| Formula | Symmetry | Theory | HSE06 rms displacement of V along one axis at 298 K [Å] | Average vibrational frequency of V (HSE06) [cm-1] |
|---|---|---|---|---|
| AlVO4 | Cmcm | harmonic phonons in HSE06 (as a correction to r2SCAN's) | 0.057 | 437 |